r2SCAN-D4/SMD//B3LYP-D4 predicts that the aqueous reaction HF + SiH2(NH2)(NHSiH3) → SiH2F(NH2) + SiH3(NH2) (undissociated molecules at 1 mol/L in pure water, no explicit solvent) (remark: checked against only a few measurements; the continuum hydrates HF too weakly) has a Gibbs energy of reaction at 25 °C of -81.6 kJ/mol. r2SCAN+rVV10 predicts that the reaction PH3(g) → PH2* + H* (dissociative adsorption) at the two atoms of one dimer (bare Si and bare Si) on clean Si(001)-2×1, with one Sn atom just under the site (2.36 nm² cell) (remark: this method missed its lab check on barriers) has a transition-state energy (relative to the separated reactants) of -0.56 eV and a reverse barrier of 1.79 eV. HSE06-D3(BJ)//r2SCAN+rVV10 with a CCSD(T) cluster correction predicts that the reaction H* + H* → H2(g) (recombinative desorption) at facing atoms of two dimer rows (Si-H and Ge-H) on H-covered Si(001)-2×1 (2.36 nm² cell) (remark: r2SCAN+rVV10 missed its lab check on barriers; the path was followed in a higher electronic state) has an activation barrier of 2.68 eV. rev-vdW-DF2 gives the reaction CN* → C* + N* on Al/Ni-terminated NiAl(110) precovered with 10.7 O per nm² (simulation cell of 0.94 nm² in the surface plane) (remark: not checked against measurements; the surface itself rearranges) a reaction energy (each species adsorbed separately) of -0.02 eV. optB86b-vdW on r2SCAN geometries gives Na dissolved in Ti5Si3 [P6_3/mcm] (rich limits from the elemental reference phases or the onset of spontaneous vacancy formation, neglecting secondary compound phases) (remark: not checked against measurements) an equilibrium activation energy of diffusion as an interstitial, from its most stable site (Ti-rich) of 1.36 eV and an equilibrium activation energy of diffusion as an interstitial, from its most stable site (Si-rich) of 2.60 eV. LDA gives ZrO2:Sr,Mo (3.12 and 3.12 cat%, respectively) in the monoclinic P21/c phase (σ = 0, single SQS configuration, Zr30SrMoO64) (remark: not checked against measurements) a shortest edge of the pseudocubic cell of 5.093 Å, a middle edge of the pseudocubic cell of 5.193 Å and a longest edge of the pseudocubic cell of 5.230 Å. rev-vdW-DF2 predicts that the reaction Rh(C2H4)2(acac)* → Rh(CH3C(O)CHC(CH2)O)(C2H4)2* + H* on Rh(111) precovered with 23.5 B per nm² (1.57 nm² cell, acac: acetylacetonate) (remark: this method missed its lab check on clean surfaces' barriers; the layer has a lower arrangement that the search missed; the search may have missed a lower arrangement of the layer) has an energy of the transition state relative to the gas-phase reactant of -0.80 eV. ωB97X-D3(BJ) gives the product complex of the gas-phase ligand exchange TiI4 + Al(N(CH3)2)3 → Ti(N(CH3)2)I3 + Al(N(CH3)2)2I (spin singlet) a Al-I distance (bond that the reaction forms) of 2.50 Å and a Al-I Mayer bond order (bond that the reaction forms) of 1.14. r2SCAN predicts that Mo_Hf in monoclinic HfO2 [P2_1/c] (total magnetic moment 1 μB for q = +1 and 2 μB for q = 0) (remark: this method missed its lab check) has a transition level above valence band (+1/0) of 2.02 eV and a transition level below conduction band (+1/0) of 2.57 eV. G₀W₀@r2SCAN + r2SCAN relaxation energies gives Ti_i in ferroelectric LiTaO3 (remark: a lower state may be missing; the guest may have taken a host atom's site; less sure for a partly filled d or f shell; a charge may not be stable; the host's gap is unsure; not converged with the cell's size; not checked against measurements) a transition level above valence band (+3/+2) of 4.74 eV and a transition level above valence band (+2/+1) of 5.05 eV. r2SCAN predicts that N at the [1-100](11-22) STGB in hcp Ru (tilt axis [1-100], boundary plane (11-22)) (area per solute atom of 0.95 nm²) (remark: only its sign was checked against measurements; the host has moments that may be an artifact) has a Rice-Wang change in the work of separation per solute atom (negative if embrittling) (solute left where the cleavage finds it) of -2.13 eV and a change in the work of separation per area (solute left where the cleavage finds it) of -0.36 J/m². RPBE on rescaled r2SCAN geometries predicts that the Mo-P complex formed by replacing two Cu atoms with one Mo and one P in Cu [Fm-3m] (108-atom host supercell) (remark: not checked against measurements; only an order of magnitude, with no vibrational entropy) has a log10 of the equilibrium pairing constant (the pairs' concentration over the product of the lone atoms', all per host atom, in dilute solution at 100 °C) of 7.4 and a log10 of the equilibrium pairing constant (the pairs' concentration over the product of the lone atoms', all per host atom, in dilute solution at 400 °C) of 4.6. DD-RSH-CAM predicts that In_B in h-BN has a transition level above valence band (+1/0) of 1.23 eV, a transition level below conduction band (+1/0) of 5.50 eV, a transition level above valence band (0/-2) of 4.94 eV and a transition level below conduction band (0/-2) of 1.79 eV. rev-vdW-DF2 predicts that the reaction Mo((CH3)3CN)2(N(CH3)2)2* → Mo((CH3)3CN)(N(CH3)2)2* + (CH3)3CN* on Mo(110) precovered with 4.6 O per nm² (1.75 nm² cell) has a Mo-N distance in the transition state (breaking bond) of 3.55 Å, a magnitude of the transition state's imaginary frequency (rigid slab) of 65 cm-1, a net Bader charge on the adsorbate in the transition state of -1.36 e and a zero-point correction to the forward barrier of 0.00 eV. LC-ωPBE-D3(BJ)/SMD//B3LYP-D4 gives cleavage of the Si–O bond in Si(CH3)3-OH, a molecular model of low-k organosilicate glass, by aqueous H3PO4 (explicit solvation by 3 extra waters, 1 molar etchant, direct channel, not via an adduct) (remark: this method missed its lab check; the change with temperature is unreliable; a structure keeps a stray imaginary mode) a log10 of the Eyring rate per bond in s⁻¹ (80 °C, 1 mol/L of etchant) of -1.4 and a log10 of the Eyring rate per bond in s⁻¹ (160 °C, 1 mol/L of etchant) of -0.3. r2SCAN predicts that the β-Sn (431) twin boundary (remark: not checked against measurements; r2SCAN puts another bulk phase lower; a lower structure may exist; the work of separation may be too high) has a work of separation of 0.88 J/m².